DFT results

Cr₇Ge [Pm-3], (001) in-plane biaxial strain of +0.5% by PET-OMat-S (machine-learned potential) => average volume per atom 12 Å^3/atom
GaRbH₄ [F-43m], (111) in-plane biaxial strain of -0.5% by PBE0 => computed band-gap energy 6.6 eV